Within AM05, HfMoCN [R3m] is found to have a formation enthalpy of -0.8 eV per atom.
Within PBEsol, HfTiN2 [C2/m] (C2/m order) is found to have a formation enthalpy of -1.9 eV per atom.
Within SevenNet-0 (machine-learned potential), orthorhombic WGeSi [Amm2, no. 38] is found to have a formation enthalpy of -0.2 eV per atom.
Experimentally, MnAl (phase not stated) has a formation enthalpy of -43.4 kJ/mol. Within PBE, cubic MnAl [Pm-3m, no. 221] (remark: not the ground state) is found to have a formation enthalpy of -0.1 eV per atom.
orthorhombic Sr2PtO2S2 [Imm2, no. 44] was studied in PBE, where its formation enthalpy equals -1.4 eV per atom.
Within MACE-MPA-0 (machine-learned potential), Li2SrTaNbO7 [P4/nmm] is found to have a formation enthalpy of -2.9 eV per atom.
Within r2SCAN, rhombohedral Y3AlO6 [R3, no. 146] (remark: doubtful: it includes the strain energy of another functional's geometry) is found to have a formation enthalpy of -3.7 eV per atom.
Ga3Al3N5P [P3m1] was studied in PBE, where its formation enthalpy equals -0.7 eV per atom.
trigonal Pd3TeSe5 [P31m, no. 157] was studied in rSCAN (remark: doubtful: it includes the strain energy of another functional's geometry), where its formation enthalpy equals -0.3 eV per atom.
rhombohedral InGaAsSb [R3m, no. 160] was studied in revPBE, where its formation enthalpy equals -0.2 eV per atom.
Within LDA, monoclinic Zr4Ti3N7 [C2/m, no. 12] (remark: doubtful: it includes the strain energy of another functional's geometry) is found to have a formation enthalpy of -2.2 eV per atom.
Within MS2, tetragonal Ag2FCl [P4/mmm, no. 123] (remark: doubtful: it includes the strain energy of another functional's geometry) is found to have a formation enthalpy of -0.5 eV per atom.